NiAs-type NiBi in P6_3/mmc, No. 194, under biaxial strain of +0.8% in the (11-20) plane
functional: PBEsol
relative change in the (11-20) interplanar spacing: -0.880 %

Li2FeF5 in C2/c, No. 15
functional: PBE+U
length of lattice vector a: 10.20 Å
b: 5.138 Å
unit-cell edge length c: 7.241 Å
cell angle beta (conventional cell): 111.8 °

Zr2VN3 in Immm
functional: PBEsol
density of electronic states g(E) within roughly 0.2 eV on either side of the Fermi level: 0.497 states/eV per atom
spin polarization P close to the Fermi level: 23.13 %
max. atomic spin moment m_s: 1.142 μB

ZnPtAgGa in F-43m, No. 216
functional: PBEsol
formation enthalpy: -0.16 eV/atom

Ga2AlAs2Sb in I-4m2
functional: PBE
elastic modulus C44: 43.65 GPa
Poisson's ratio (Voigt–Reuss–Hill average): 0.242
H_V (empirical estimate): 5.348 GPa
polycrystalline longitudinal sound velocity: 4.691 km/s
polycrystalline transverse sound velocity: 2.738 km/s
θ_D from the mean sound velocity: 306.5 K

Cd3SeTe2 in Imm2
functional: PBE
remark: doubtful: it includes the strain energy of another functional's geometry
formation enthalpy: -0.59 eV/atom

zincblende Si0.5Sn0.5
functional: r2SCAN
theoretical minimum direct energy gap: 1.125 eV

ordered Hf0.5Zr0.5N in P-6m2, No. 187, uniaxial strain ε = -3% along [0001]
functional: r2SCAN
density of electronic states g(E) within roughly 0.4 eV on either side of the Fermi level: 0.216 states/eV per atom
E_strained − E_unstrained: 18.65 meV atom⁻¹
longitudinal stress in uniaxial tension (+) or compression (−): -16.84 GPa